* H-terminated Si₀.₅Ge₀.₅(100)-(2×1) (one H per dimer atom) after addition of 2.4 HF per nm², recoil ejection of SiH2 from the surface, whole SiH₂ group kicked along the outward surface normal, 2 Si–Ge bonds to the surface, group's Si atom 2.95 Å below the topmost atom, 1.22 nm² cell, 0 K: HSE06 on r2SCAN geometries (remark: not checked against measurements) frozen-atom removal energy (to take neutral SiH2 far away with every atom frozen) 4.72 eV
* Mo₂N (space group I4₁/amd), Na_Mo: r²SCAN (remark: not checked against measurements; the host's order may not be its lowest; the perfect host can distort, which makes this less sure; the ideal crystal is unstable in this method; may not be converged with the cell's size) solution energy (against bulk Na and bulk Mo) 0.17 eV
* amorphous indium-gallium oxide (1:2 In:Ga), hydroxyl's H at interstitial H (charge +1): HSE06 on r2SCAN geometries (remark: such values missed their lab check, which had only other elements; a learned potential made the glass; some sites aren't minima in HSE06; some sites include a lasting rearrangement of the glass) size of the quadrupole coupling C_Q of ²H (mean over the 10 sites where its O is bonded to 1 In and 1 Ga) 0.242 MHz, size of the quadrupole coupling C_Q of ²H (mean over the 4 sites where its O is bonded to 1 In and 2 Ga) 0.219 MHz
* monoclinic HfO₂ (space group P2₁/c), (F_O + Lu_Hf) complex, charge -1, spin 1/2, on the O site with 3 Hf at a mean 2.08 Å, about C1 symmetry, nucleus: Hf with 7 O at 2.04 to 2.26 Å, 5.65 Å from the atom with the most spin: PBEsol on HSE06 geometries (remark: hardly checked against measurements for such a metal; the orbital term is left out, and may be large; the isotropic part lacks core polarization) isotropic ¹⁷⁷Hf hyperfine coupling a 18.2 MHz, axial ¹⁷⁷Hf hyperfine coupling b (A∥ = a + 2b) -0.55 MHz